According to vdW-DF-C09, O substituting for P in a sheet of P (under +0.8% of biaxial strain in its plane, 1 in 32) (remark: doubtful) has a work function of 4.84 eV. At the PET-OMat-S (machine-learned potential) level, Nb$_{5}$CrGa$_{2}$ (P-4m2, #115) shows a volume of 16.7 Å³ per atom. According to vdW-DF-C09, a sheet of α-titanium nitride bromide (Pmmn, #59) (2-layer) has a computed band gap of 0.56 eV. At the GFN1-xTB (tight binding) level, InGa$_{2}$Al$_{2}$P$_{5}$ (Pm, #6) shows a shear modulus (Hill average) of 32.64 GPa, a Young's modulus (Hill average) of 84.85 GPa, a highest zone-centre vibration of the computed cell of 393.7 cm⁻¹, an energy of mixing from Ga3Al2P5 and In3Al2P5 in the Cm structure of -58.53 meV/atom, a Poisson's ratio (Hill average) of 0.300 and a Vickers hardness (empirical estimate) of 4.929 GPa. According to MACE-MPA-0 (machine-learned potential), Cl substituting for S (next to 3 W) in NbWS4 (P-6m2) (1 in 16) (remark: doubtful: it includes the strain energy of another functional's geometry) has a substitution energy of 0.89 eV. At the WC level, the (11-20) surface of AgAl (R-3m) (10.2 Å film) (remark: doubtful: it includes the strain energy of another functional's geometry) shows a surface energy of 1.11 J/m². According to MACE-MPA-0 (machine-learned potential), LuTiB$_{4}$ (Immm, #71) has a volume of 9.9 Å³ per atom. At the PBE level, a (10-10) film of TaMoN$_{2}$ (~8 Å thick, outermost N replaced by As) shows a computed band gap of 0.00 eV. According to PBE, a Mo$_{Ti}$ center in titanium mononitride (TiN) (1/16 substitution) has a lattice constant a of 4.254 Å, a mean distance from the doped site to its 6 nearest neighbours of 2.170 Å and a change in volume per atom of 0.350 %. According to PBEsol, the (11-20) surface of CdZnTe$_{2}$ (R3m, #160) (4.4 Å thin film) has an ionization energy of 5.40 eV. At the PBE level, a (11-20) film of NiAl (about 8 Å thick ({110} on the underlying cubic axes), with Sn for the outermost Al) shows a computed band gap of 0.00 eV. At the PBEsol level, a Sc$_{Ti}$ center (site 2 of 2) in TaTi$_{2}$Si$_{3}$C$_{6}$ (P3m1, #156) (1/6 substitution) (remark: doubtful: the average over energy may be far from the value at the Fermi level itself, and can even change the other way) shows a density of states within about 0.4 eV of the Fermi level of 0.176 states/eV per atom.